Crystal; Symmetry; Case; Method; γ_surf [J m⁻²]
WBeN2(100) surface; #58; -; r²SCAN; 1.57
InNi3Mn2(0001) surface; #164; -; r²SCAN; 1.74
CaTa2O6 (calcium metatantalate); #60; (110) facet; r²SCAN; 1.11
C14 Al2Hf(10-13) surface; -; -; r²SCAN; 1.85